Formula, Space group, System, experimental value, Method, Remark, Result
LaBi₂AlO₆, #146, "Sr substituting for La (SrLa), 1 of 4 replaced", -, PBEsol, -, calculated width of the largest electronic gap close to EF 2.153 eV; calculated energy separation between the highest filled and lowest empty states 0.157 eV
Al3PAs2, Pm, "neutral P-on-Al antisite (site 3 of 6), 48-atom cell", -, HSE06, -, calculated width of the largest electronic gap close to EF 1.097 eV; calculated energy separation between the highest filled and lowest empty states 0.559 eV
Pb5SnS3Se3, P3m1, "N substituting for S (site 1 of 3), 1 in 9", -, HSE06, -, calculated width of the largest electronic gap close to EF 0.573 eV; calculated energy separation between the highest filled and lowest empty states 0.000 eV
NaAgO, #67, -, -, r2SCAN+rVV10, -, calculated width of the largest electronic gap close to EF 1.194 eV; calculated energy separation between the highest filled and lowest empty states 1.194 eV
MgZrN₂, #62, "Li substituting for Mg (LiMg), 1 of 8 replaced", -, SCAN+rVV10, -, calculated width of the largest electronic gap close to EF 1.961 eV; calculated energy separation between the highest filled and lowest empty states 0.000 eV
Li₂AgMnCl₆, #1, -, -, HSE12, -, calculated width of the largest electronic gap close to EF 2.423 eV; calculated energy separation between the highest filled and lowest empty states 1.108 eV; highest spin moment of any atom 3.981 μ_B
Cd₂HgZn₃Se₆, #156, "neutral Zn self-interstitial (Znᵢ), cell size N_atoms = 36", -, HSE06, -, calculated width of the largest electronic gap close to EF 0.473 eV; calculated energy separation between the highest filled and lowest empty states 0.473 eV
CuAu-ordered CuInS₂, -, -, "CuInS2 (chalcopyrite, I-42d): band gap = 1.53 eV (300 K)", B1WC, -, calculated width of the largest electronic gap close to EF 1.028 eV; calculated energy separation between the highest filled and lowest empty states 1.028 eV
KBa₂BiO, #123, "neutral K vacancy defect (VK), cell size N_atoms = 40", -, HSE06, -, calculated width of the largest electronic gap close to EF 0.756 eV; calculated energy separation between the highest filled and lowest empty states 0.000 eV
MgAuF5, P-1, "neutral Mg vacancy, 28-atom cell", -, HISS, -, calculated width of the largest electronic gap close to EF 3.226 eV; calculated energy separation between the highest filled and lowest empty states 1.020 eV; net μ_spin per cell 2 μ_B; highest spin moment of any atom 0.867 μ_B
SrTiP₂O₈, #15, -, "SrTiP2O8 (phase not stated): optical gap = 3.6 eV (UV absorption edge, UV-Vis absorption)", HSE06, -, calculated width of the largest electronic gap close to EF 4.607 eV; calculated energy separation between the highest filled and lowest empty states 4.607 eV
ZnGa₂S₄, #111, "Cd substituting for Zn (CdZn), 1 of 4 replaced", -, HSE06, -, calculated width of the largest electronic gap close to EF 3.043 eV; calculated energy separation between the highest filled and lowest empty states 3.043 eV
Ca₆Sn₂O, #225, "neutral O vacancy defect (VO), cell size N_atoms = 36", -, TASK, -, calculated width of the largest electronic gap close to EF 0.944 eV; calculated energy separation between the highest filled and lowest empty states 0.944 eV
ordered HfS₀.₂Se₁.₈, #1, "Te substituting for Se (TeSe) (site 7 of 9), 1 of 18 replaced", -, rev-vdW-DF2, -, calculated width of the largest electronic gap close to EF 0.297 eV; calculated energy separation between the highest filled and lowest empty states 0.297 eV
InAl₂B₃N₆, #8, "neutral Al vacancy defect (VAl) (4-fold site), cell size N_atoms = 36", -, HSE12s, "doubtful: the moment doesn't fit the electron count, so bands are partly filled on this k-mesh", calculated width of the largest electronic gap close to EF 1.412 eV; calculated energy separation between the highest filled and lowest empty states 0.000 eV; net μ_spin per cell 2 μ_B; highest spin moment of any atom 0.585 μ_B
Ba₂WO₃F₄, #9, "As substituting for O (AsO) (site 3 of 3), 1 of 12 replaced", -, HSE06, -, calculated width of the largest electronic gap close to EF 2.129 eV; calculated energy separation between the highest filled and lowest empty states 2.129 eV; net μ_spin per cell 1 μ_B; highest spin moment of any atom 0.469 μ_B
ordered In₀.₁₂₅Ga₀.₃₇₅Al₀.₅As, #5, "neutral Ga on the Al site (GaAl) (site 3 of 3), cell size N_atoms = 32", -, PBEsol, -, calculated width of the largest electronic gap close to EF 0.709 eV; calculated energy separation between the highest filled and lowest empty states 0.709 eV
NaMnBi, #129, "As substituting for Bi (AsBi), 1 of 8 replaced", -, HISS, -, calculated width of the largest electronic gap close to EF 1.333 eV; calculated energy separation between the highest filled and lowest empty states 1.333 eV; net μ_spin per cell 0.000 μ_B; highest spin moment of any atom 4.518 μ_B
Zn₇S₆Se, #160, "neutral S vacancy defect (VS) (site 3 of 6), cell size N_atoms = 42", -, HSE06, -, calculated width of the largest electronic gap close to EF 2.507 eV; calculated energy separation between the highest filled and lowest empty states 2.507 eV
ordered AlP₀.₅As₀.₂₅Sb₀.₂₅, #82, "Se substituting for P (SeP) (site 1 of 2), 1 of 8 replaced", -, r2SCAN, -, calculated width of the largest electronic gap close to EF 1.380 eV; calculated energy separation between the highest filled and lowest empty states 0.000 eV
ordered Ga₀.₂₅Al₀.₇₅As, #160, "Pb substituting for Al (PbAl) (site 4 of 6), 1 of 18 replaced", "undoped Ga0.25Al0.75As (alloy, F-43m): band gap = 2.0 eV (300 K, indirect, Schottky barrier photoresponse)", HSE06, doubtful, calculated width of the largest electronic gap close to EF 0.755 eV; net μ_spin per cell 1 μ_B
Ba₃VO₅, #140, "neutral Ba vacancy defect (Va_Ba) (10-fold site), cell size N_atoms = 36", -, optPBE-vdW, doubtful, calculated width of the largest electronic gap close to EF 1.907 eV
Cd₂Zn₅S₅Te₂, #160, "As substituting for S (AsS) (site 1 of 5), 1 of 15 replaced", -, PBEsol+D3(BJ), doubtful, calculated width of the largest electronic gap close to EF 0.475 eV
In₂S₂Se, #15, "Hg substituting for In (HgIn), 1 of 12 replaced", -, r2SCAN, -, calculated width of the largest electronic gap close to EF 0.558 eV; calculated energy separation between the highest filled and lowest empty states 0.000 eV